Simulation summary

a-SiO2 terminated by OH at an areal density of 4.1 nm⁻², band of the Si-O stretch of OH bonded to Si (mixed with the bend of OH bonded to Si; motion of the slab's own bonds; the higher in wavenumber of 2 such; one mode per cell) at the reacting site before the step O-H* + O-SiCl3* → (O)2SiCl2* + HCl (earlier: SiCl4 binds at O-H and loses Cl as HCl), computational cell 1.5 nm² in area; r2SCAN+rVV10 (remark: not checked against measurements; one small patch, and a learned potential made the glass); infrared intensity (per cell, field normal to the surface): 7.7 km/mol